Q: What does r²SCAN give for an O vacancy with added S near the interface of amorphous HfO2 on amorphous InGaZn4O7 (0.2 Å into the amorphous HfO2 from interface 1) (remark: one site in one model; the passivant doesn't stay bonded at the defect; the defect moves or rebonds away from this site; includes a wider rearrangement of the stack; an unsure charge correction; its depth differs with its charge; the same calculation in HSE06 missed its lab check)?
A: The +6/+4 trap level above the valence band edge of amorphous InGaZn₄O₇ is 1.31 eV.